With r2SCAN meta-GGA, we obtain for a Zn atom (bonded to 5 O at 1.94 to 2.19 Å) in a-InGaZnO4 (cooling rate 270 K/ps) (defect-free, quenched sample 8) (remark: such values missed their lab check; a learned potential made the glass) an electric quadrupole interaction constant C_Q(⁶⁷Zn) of -22.8 MHz and an electric field gradient asymmetry parameter of 0.67.